First-principles data

r2SCAN meta-GGA predicts that the (101) surface plane of AuSc2 in Pnma has a γ_surf of 1.52 J/m^2.
r2SCAN meta-GGA gives the (110) surface plane of AgZrSc2 in Fm-3m a γ_surf of 1.23 J/m^2.
r²SCAN+rVV10 predicts that the (10-10) surface plane of NaSiP in P63mc has a γ_surf of 0.84 J/m^2.
r2SCAN meta-GGA gives the (100) surface of Fe5Al3 in Im-3m a γ_surf of 2.02 J/m^2.
r2SCAN meta-GGA predicts that the (20-1) surface plane of SnAg2Te3 in Cc has a γ_surf of 0.32 J/m^2.
r2SCAN meta-GGA predicts that the (001) surface of DyPt3Si2 in C2/m has a γ_surf of 1.55 J/m^2.
r2SCAN meta-GGA predicts that the (110) surface of Bi11CrF36 in C2 has a γ_surf of 0.43 J/m^2.
r2SCAN meta-GGA predicts that the (01-12) surface plane of Nb2ZnBa3O9 in P-3m1 (remark: may be polar) has a γ_surf of 1.37 J/m^2.
r2SCAN meta-GGA predicts that the (011) surface of Li2ZnSnSe4 in Pc has a γ_surf of 0.30 J/m^2.
r2SCAN meta-GGA predicts that the (012) surface plane of ordered Sn0.5Ge0.5S in Pmc21 has a γ_surf of 0.25 J/m^2.
r2SCAN meta-GGA predicts that the (100) surface of Ag2Mo2O7 in P-1 (remark: perhaps lowered by a distortion) has a γ_surf of 0.35 J/m^2.
r²SCAN+rVV10 gives the (110) surface plane of Pb2CsI5 in I4/mcm a γ_surf of 0.26 J/m^2.
r²SCAN+rVV10 gives the (001) surface of Cu2HgSiTe2Se2 in Fmm2 a γ_surf of 0.45 J/m^2.
r²SCAN+D4 predicts that the (20-1) surface of SbTe2Se6 in C2/m has a γ_surf of 0.14 J/m^2.
r²SCAN+rVV10 gives the (110) surface plane of In2TeSe2 in Cc (remark: may be polar) a γ_surf of 0.49 J/m^2.
r2SCAN meta-GGA gives the (101) surface plane of NiPrGe in Pnma (without spin polarization) a γ_surf of 0.83 J/m^2.
r2SCAN meta-GGA predicts that the (010) surface plane of RuHg7Cs8H8F48 in P1 has a γ_surf of 0.20 J/m^2.
GGA-PBEsol gives the (130) surface plane of ZnZr2N in Cmcm a γ_surf of 1.93 J/m^2.
r²SCAN+rVV10 predicts that the (0001) surface of Na2TiTeO6 in R3 has a γ_surf of 0.53 J/m^2.
r²SCAN+rVV10 gives the (20-1) surface plane of ZnCu2GeTe3S in Cm a γ_surf of 0.55 J/m^2.
r2SCAN meta-GGA predicts that the (110) surface of CsSmW2O8 in C2/c has a γ_surf of 0.65 J/m^2.
r2SCAN meta-GGA gives the (011) surface plane of Ni6Fe5Ge in Immm a γ_surf of 2.14 J/m^2.
r2SCAN meta-GGA gives the (20-21) surface of Hf3Al in P63/mmc a γ_surf of 1.96 J/m^2.
r²SCAN+rVV10 gives the (010) surface of RbCuTe2 in P21/c a γ_surf of 0.30 J/m^2.
r2SCAN meta-GGA gives the (11-2) surface plane of Be3Mo2B2 in C2/m a γ_surf of 2.57 J/m^2.
r2SCAN meta-GGA gives the (-111) surface plane of Cr7Sr8TeO32 in P1 (without spin polarization) a γ_surf of 0.37 J/m^2.
r2SCAN meta-GGA predicts that the (10-1) surface plane of IrNiCa2O6 in P21/c (remark: may be polar) has a γ_surf of 1.37 J/m^2.
r2SCAN meta-GGA predicts that the (100) surface of CaTi2SnO6 in Pmc21 has a γ_surf of 0.52 J/m^2.
r²SCAN+U gives the (211) surface of Mg2GeO4 in Fd-3m a γ_surf of 1.90 J/m^2.
r2SCAN meta-GGA gives the (21-31) surface plane of AgMgY in P-62m a γ_surf of 1.11 J/m^2.
r2SCAN meta-GGA predicts that the (110) surface plane of Pd2MgLi in Fm-3m has a γ_surf of 1.23 J/m^2.
r2SCAN meta-GGA gives the (100) surface plane of ordered SnSe0.75S0.25 in Pmn21 a γ_surf of 0.17 J/m^2.